Computed values

Calculations on MgZnCoF6 (space group P-31c) with r²SCAN+U yield a μ_Co of 2.65 μ_B.

With DFT-r2SCAN, we obtain for Ca8Pd3Au2 (space group Cmmm) an interband ε2 at 3 eV of 2.8 and an interband ε2 at 5 eV of 3.7.

Calculations on Ce4Mo4Al7C3 (space group P-1) with DFT-r2SCAN yield a (ρλ)_max (worst transport axis) of 36.1 ×10⁻¹⁶ Ω m² and a degree of transport spin polarisation of -34 %.

Calculations on Ba2Ag4Ga3Ge (space group P-4m2) with DFT-r2SCAN yield a density of states at the Fermi level of 0.59 per eV per atom.

Calculations on ScRhInAl4 (space group P4/mmm) with DFT-r2SCAN yield a shear modulus of 62.7 GPa, an elastic modulus of 157 GPa, a negative ratio of transverse to axial strain of 0.25, a mass density of 4.95 g/cm^3, a bulk modulus of elasticity of 105 GPa and a universal elastic anisotropy (AU) of 0.14.

With DFT-r2SCAN, we obtain for BaCa2Ag4 (space group Immm) an interband ε2 at 0.5 eV of 71, an interband ε2 at 0.75 eV of 38, an interband ε2 at 1 eV of 27, an interband ε2 at 1.25 eV of 29, an interband ε2 at 1.5 eV of 18 and an interband ε2 at 2 eV of 8.0.

Calculations on YCrIrO6 (space group P-31c) with r²SCAN+U yield a 4d-projected electron count per Y site in the occupied bands of 1.0, a VBM-referenced center of mass of the occupied Y 4d partial DOS of -3.97 eV, a 3d-projected electron count per Cr site in the occupied bands of 4.0, a VBM-referenced center of mass of the occupied Cr 3d partial DOS of -2.47 eV, a 5d-projected electron count per Ir site in the occupied bands of 6.1 and a VBM-referenced center of mass of the occupied Ir 5d partial DOS of -4.90 eV.

Calculations on Cr4Mn2Al3C3 (space group C2/c) with DFT-r2SCAN yield a Cr 3d projected DOS at the Fermi level (states/eV per Cr atom) of 0.43, a Mn 3d projected DOS at the Fermi level (states/eV per Mn atom) of 0.43, an Al 3p projected DOS at the Fermi level (states/eV per Al atom) of 0.12 and a C 2p projected DOS at the Fermi level (states/eV per C atom) of 0.079.